DFT results

r2SCAN+rVV10 gives Mg-doped monoclinic HfO2 (P21/c) with Mg on 3.12% of cation sites and charge-compensating vacancies on 1.56% of O sites (stress-free, one quasi-random Hf31MgO63 cell) (remark: not checked against measurements) a direction-averaged optical permittivity of 4.51.

scalar-relativistic LDA predicts that the argon–gold neutral-atom pair in isolation (lowest electronic state found, relative to the separate atoms) (remark: not checked against measurements) has a pair interaction energy at an interatomic distance of 1.3 Å of 39.90 eV, a pair interaction energy at an interatomic distance of 1.4 Å of 25.81 eV, a pair interaction energy at an interatomic distance of 1.5 Å of 16.55 eV, a pair interaction energy at an interatomic distance of 1.6 Å of 10.49 eV, a pair interaction energy at an interatomic distance of 1.8 Å of 4.037 eV and a pair interaction energy at an interatomic distance of 2 Å of 1.421 eV.